Calculated properties

crystal; symmetry; functional; remark; hole effective mass (harmonic mean over directions) [m0]
Sc2GaAlO6; Cm; optB88-vdW; doubtful; 1.778
Pb5S2Se3; R-3m; DFT-PBE; doubtful; 0.136